Simulation summary

PET-MAD-S 1.6 (machine-learned potential) predicts that HfLi2AgAuHg (Pm) (superlattice with 1/1 periodicity) has a Hill-averaged shear modulus GH of 15.88 GPa, a Young's modulus (Voigt–Reuss–Hill average) of 43.66 GPa, a polycrystalline Poisson's ratio ν (Hill average) of 0.375, a polycrystalline longitudinal sound velocity of 2.706 km s⁻¹, a polycrystalline transverse sound velocity of 1.212 km s⁻¹ and a θD^el of 155.7 K.
PET-OMat-S (machine-learned potential) predicts that MoNi3Pd4 (P-4m2) has a Hill-averaged shear modulus GH of 68.14 GPa, a Young's modulus (Voigt–Reuss–Hill average) of 182.3 GPa, an elastic stiffness c11 of 238.8 GPa, an elastic stiffness c12 of 164.9 GPa, an elastic stiffness c13 of 156.9 GPa and an elastic stiffness c33 of 250.2 GPa.
MACE-MPA-0 (machine-learned potential) gives Ti8CoIr (P4/m) (superlattice with 1/1 periodicity) a Hill-averaged shear modulus GH of 44.95 GPa, a Young's modulus (Voigt–Reuss–Hill average) of 122.0 GPa, a polycrystalline Poisson's ratio ν (Hill average) of 0.357, a polycrystalline longitudinal sound velocity of 5.489 km s⁻¹, a polycrystalline transverse sound velocity of 2.585 km s⁻¹ and a θD^el of 346.2 K.
MACE-MPA-0 (machine-learned potential) gives LiAgP2 (Cc) (remark: doubtful) a Hill-averaged shear modulus GH of 16.72 GPa, a Young's modulus (Voigt–Reuss–Hill average) of 44.85 GPa, a max. Γ phonon freq. (computed cell) of 354.4 cm^-1, a polycrystalline Poisson's ratio ν (Hill average) of 0.341, a polycrystalline longitudinal sound velocity of 4.117 km s⁻¹ and a polycrystalline transverse sound velocity of 2.022 km s⁻¹.
PET-OMat-S (machine-learned potential) predicts that MnCu2Ag2ZnAl2 (P4/mmm) (2 + 2 superlattice) has a Hill-averaged shear modulus GH of 31.22 GPa, a Young's modulus (Voigt–Reuss–Hill average) of 85.15 GPa, an elastic stiffness c11 of 163.6 GPa, an elastic stiffness c12 of 52.76 GPa, an elastic stiffness c13 of 99.58 GPa and an elastic stiffness c33 of 109.1 GPa.
PET-OMat-S (machine-learned potential) predicts that Ir2Sn2SeS (P-1) (superlattice with 4/4 periodicity) has a Hill-averaged shear modulus GH of 63.03 GPa, a Young's modulus (Voigt–Reuss–Hill average) of 160.4 GPa, a polycrystalline Poisson's ratio ν (Hill average) of 0.273, a polycrystalline longitudinal sound velocity of 4.462 km s⁻¹, a polycrystalline transverse sound velocity of 2.495 km s⁻¹ and a θD^el of 304.5 K.
Stillinger-Weber (force field) predicts that Cd2SeS (P3m1) (superlattice with 2/2 periodicity) has a Hill-averaged shear modulus GH of 35.93 GPa, a Young's modulus (Voigt–Reuss–Hill average) of 89.12 GPa, a polycrystalline Poisson's ratio ν (Hill average) of 0.240, a polycrystalline longitudinal sound velocity of 4.447 km s⁻¹, a polycrystalline transverse sound velocity of 2.600 km s⁻¹ and a θD^el of 288.9 K.
SevenNet-0 (machine-learned potential) gives In2Ga2P2AsSb (P-4) (superlattice with 2/2 periodicity) a Hill-averaged shear modulus GH of 19.67 GPa, a Young's modulus (Voigt–Reuss–Hill average) of 52.17 GPa, a polycrystalline Poisson's ratio ν (Hill average) of 0.326, a Vickers hardness (empirical model) of 2.970 GPa, a polycrystalline longitudinal sound velocity of 3.920 km s⁻¹ and a polycrystalline transverse sound velocity of 1.992 km s⁻¹.
PET-OMAD-S (machine-learned potential) predicts that KNaCd2Bi2 (P-3m1) has a Hill-averaged shear modulus GH of 10.37 GPa, a Young's modulus (Voigt–Reuss–Hill average) of 26.53 GPa, an elastic stiffness c11 of 51.92 GPa, an elastic stiffness c12 of 19.82 GPa, an elastic stiffness c13 of 10.33 GPa and an elastic stiffness c33 of 19.84 GPa.
PET-OMAD-S (machine-learned potential) predicts that LaAlTeSe (Pm) (superlattice with 1/1 periodicity) has a Hill-averaged shear modulus GH of 24.68 GPa, a Young's modulus (Voigt–Reuss–Hill average) of 64.09 GPa, a max. Γ phonon freq. (computed cell) of 270.2 cm^-1, a polycrystalline Poisson's ratio ν (Hill average) of 0.298, a polycrystalline longitudinal sound velocity of 3.853 km s⁻¹ and a polycrystalline transverse sound velocity of 2.065 km s⁻¹.
DFT (r2SCAN) predicts that SiSe2 (I-42d) has a Hill-averaged shear modulus GH of 17.34 GPa, a Young's modulus (Voigt–Reuss–Hill average) of 42.14 GPa, an elastic stiffness c11 of 48.21 GPa, an elastic stiffness c12 of -1.23 GPa, an elastic stiffness c13 of 23.73 GPa and an elastic stiffness c33 of 43.19 GPa.
PET-OMat-S (machine-learned potential) predicts that YRhIn2 (Cmcm) has a Hill-averaged shear modulus GH of 28.37 GPa, a Young's modulus (Voigt–Reuss–Hill average) of 76.79 GPa, a max. Γ phonon freq. (computed cell) of 173.9 cm^-1, a polycrystalline Poisson's ratio ν (Hill average) of 0.353, a polycrystalline longitudinal sound velocity of 3.969 km s⁻¹ and a polycrystalline transverse sound velocity of 1.891 km s⁻¹.
PET-OMat-S (machine-learned potential) gives ZrMnGeC (P-6m2) a Hill-averaged shear modulus GH of 78.47 GPa, a Young's modulus (Voigt–Reuss–Hill average) of 199.3 GPa, an elastic stiffness c11 of 245.6 GPa, an elastic stiffness c12 of 102.7 GPa, an elastic stiffness c13 of 101.9 GPa and an elastic stiffness c33 of 203.2 GPa.
PET-MAD-S 1.6 (machine-learned potential) gives LaLuV2O8 (I-4m2) (superlattice with 1/1 periodicity) a Hill-averaged shear modulus GH of 39.26 GPa, a Young's modulus (Voigt–Reuss–Hill average) of 105.9 GPa, a max. Γ phonon freq. (computed cell) of 865.1 cm^-1, a polycrystalline Poisson's ratio ν (Hill average) of 0.349, a polycrystalline longitudinal sound velocity of 5.599 km s⁻¹ and a polycrystalline transverse sound velocity of 2.698 km s⁻¹.
Stillinger-Weber (force field) predicts that CdHgSe2 (P-4m2) (superlattice with 1/1 periodicity) has a Hill-averaged shear modulus GH of 24.59 GPa, a Young's modulus (Voigt–Reuss–Hill average) of 63.81 GPa, a polycrystalline Poisson's ratio ν (Hill average) of 0.298, a polycrystalline longitudinal sound velocity of 3.491 km s⁻¹, a polycrystalline transverse sound velocity of 1.874 km s⁻¹ and a θD^el of 205.3 K.
EAM (force field) predicts that Fe2Pd4CuAg (P4/mmm) (1 + 1 superlattice) has a Hill-averaged shear modulus GH of 45.44 GPa, a Young's modulus (Voigt–Reuss–Hill average) of 124.5 GPa, an elastic stiffness c11 of 241.5 GPa, an elastic stiffness c12 of 103.9 GPa, an elastic stiffness c13 of 145.3 GPa and an elastic stiffness c33 of 170.9 GPa.